Calculations on SnPbSi₆ (space group R3m) with HSE06 (remark: doubtful: the k-points may have missed a band edge, or a crossing of bands) yield a calculated smallest direct gap of 0.209 eV. With LAK, we obtain for HfTaTi2Si4 (space group Pmmm) (at 12 GPa) a density of states within about 0.2 eV of the Fermi level of 0.485 states/eV per atom. With vdW-DF-cx, we obtain for SnZnSSe (space group R3m) a hole mass (harmonic mean over directions) of 0.552 m_e. With GW (G0W0@PBE), we obtain for HfSSe (space group P3m1) (+0.5% biaxial strain in the (0001) plane) a calculated smallest direct gap of 2.445 eV. Calculations on Ag₂TaNbO₆ (space group R3) with PBEsol yield a volume of 12.0 Å³/atom. With SevenNet-0 (machine-learned potential), we obtain for Au₂HgSiTe₄ (space group I4̄2m) a lowest optical phonon at the zone centre (negative if imaginary) of 15.44 cm⁻¹. Calculations on HgZnS₂ (space group R3m) with PBE yield a volume of 23.3 Å³/atom. Calculations on La3Ti2N3O4 (space group I-4m2) (-1.5% uniaxial strain along [001]) with PBEsol yield a volume of 13.0 Å³/atom.